r²SCAN on r²SCAN+rVV10 geometries run on pristine Cu(100), reacted N2O (split into N2 (on Cu) and O (on Cu)), θ = 0.99 nm⁻² (remark: other products may be lower) finished: Φ_(surface+adsorbate) = 4.54 eV
r²SCAN on r²SCAN+rVV10 geometries run on pristine Mo(110), intact adsorbed C2H2, θ = 0.89 nm⁻² finished: Φ_(surface+adsorbate) = 4.36 eV
r²SCAN on r²SCAN+rVV10 geometries run on bare θ-TaN(0001), ending in Ta, reacted acetic acid (split into C2H3O (on Ta), O (on Ta) and H (on Ta)), θ = 1.12 nm⁻² (remark: the surface is metastable, as it has a lower form; other products may be lower) finished: Φ_(surface+adsorbate) = 4.49 eV